MgCdZnSe₂S (C2, No. 5); optB88-vdW (remark: doubtful: it includes the strain energy of another functional's geometry); E_mix (ref. MgCdZnS₃ and MgCdZnSe₃, both Imm2) 7.773 meV/atom